Crystal; Case; Theory; Remark; Y seg. energy vs. mid-slab position (favourable when negative) [eV per Y]
vacuum-separated ZrO2 (001) slab containing 6 cation planes and constructed from the antipolar orthorhombic structure (space group Pbca); orientation given for a 10.1 × 5.3 × 5.1 Å bulk cell, uncapped, yttrium doping in the outermost cation plane, 2 Y in place of Zr with 1 oxygen vacancy per 53 Å² cell; PBEsol on r²SCAN+rVV10 geometries; "the same calculation in r2SCAN+rVV10 missed its lab check; includes a lasting rearrangement of the host; the doped film is only metastable with the dopants in the middle; includes a rearrangement of a face with the dopants in the middle"; -0.505
a free-standing (110) film of 6 cation layers cut from rutile (P42/mnm) GeO2; 2×1 cell, bare, doped with 2 Y for Ge and 1 O vacancy per 36 Å² cell, dopants in the second cation layer; r²SCAN+rVV10; this method missed its lab check; -0.163